Calculated properties

formula, method, result
Hf3Ge2(111)/As2Te3(100) interface, r²SCAN+rVV10, shortest film–substrate distance 2.46 Å; interface dipole potential -0.52 eV
Cu3Sn(100)/SiO2(101) [P41212] interface, r²SCAN+rVV10, shortest film–substrate distance 2.03 Å
Fm-3m ScAs(100) on Pnma LaRhO3(001), r²SCAN+rVV10, shortest film–substrate distance 1.94 Å; interface dipole potential 0.11 eV
P4/mmm TiAl(110) on F-43m ZnSe(100), r²SCAN+rVV10, shortest film–substrate distance 2.64 Å; interface dipole potential -0.25 eV
TaIr3(100)/TiO2(112) [I41/amd] interface, r²SCAN+rVV10, shortest film–substrate distance 1.88 Å; interface dipole potential -0.81 eV
Y2C3(100)/BaCu2O2(001) interface, r²SCAN+rVV10, shortest film–substrate distance 1.97 Å; interface dipole potential 1.11 eV
P-6m2 WC(11-20) on Pca21 ZrO2(210), r²SCAN+rVV10, shortest film–substrate distance 1.98 Å; interface dipole potential 1.38 eV
Pm-3m TiTc(111) on C2/m As2Te3(001), r²SCAN+rVV10, shortest film–substrate distance 2.38 Å; interface dipole potential -0.01 eV
AlB2(10-11)/ZrOS(110) interface, r²SCAN+rVV10, shortest film–substrate distance 1.83 Å; interface dipole potential -0.18 eV
Pt(110)/AlAs(110) interface, r²SCAN+rVV10, shortest film–substrate distance 2.31 Å; interface dipole potential 0.84 eV
LaS(100)/6H SiC(10-10) interface, r²SCAN+rVV10, shortest film–substrate distance 2.50 Å
Ta2Se3(10-1)/Cd2GeAs4(001) interface, r²SCAN+rVV10, shortest film–substrate distance 2.94 Å; interface dipole potential -0.07 eV
Mo2B(001)/InGa3N4(010) [wurtzite (11-20)] interface, r²SCAN+rVV10, shortest film–substrate distance 2.03 Å; interface dipole potential 1.08 eV
I4/m Ti5Te4(110) on R-3c Ga2O3(01-12), r²SCAN+rVV10, shortest film–substrate distance 1.84 Å; interface dipole potential -0.01 eV
Cr2AlC(0001)/rhombohedral InSe(0001) interface, r²SCAN+rVV10, shortest film–substrate distance 2.30 Å; interface dipole potential -0.50 eV
P213 CoSi(100) on Pm-3m CsPbBr3(100), r²SCAN+rVV10, shortest film–substrate distance 2.51 Å; interface dipole potential 0.55 eV
Pm-3m PrMg(110) on Pnma GeSe(001), r²SCAN+rVV10, shortest film–substrate distance 2.63 Å; interface dipole potential -0.83 eV
rock-salt NbN(100)/Bi12GeO20(100) interface, r²SCAN+rVV10, shortest film–substrate distance 1.77 Å
Fm-3m Al(111) on Fdd2 PdF4(100), r²SCAN+rVV10, shortest film–substrate distance 1.70 Å; interface dipole potential -6.44 eV
Ni2Ge(001)/MgGeN2(010) interface, r²SCAN+rVV10, shortest film–substrate distance 1.83 Å; interface dipole potential 0.47 eV
Rh(110)/SiGe(110) interface, r²SCAN+rVV10, shortest film–substrate distance 2.28 Å; interface dipole potential -0.37 eV
Hf(10-10)/YN(100) interface, r²SCAN+rVV10, shortest film–substrate distance 2.10 Å; interface dipole potential 1.32 eV
PdSi(101)/Sb2Se3(101) interface, r²SCAN+rVV10, shortest film–substrate distance 2.32 Å; interface dipole potential -0.11 eV
P213 CoSi(111) on P6322 SrTa4O11(11-20), r²SCAN+rVV10, shortest film–substrate distance 1.62 Å